Computed values

In5GaAsPSb4 [Cm] / r2SCAN / ΔHf: -0.26 eV atom⁻¹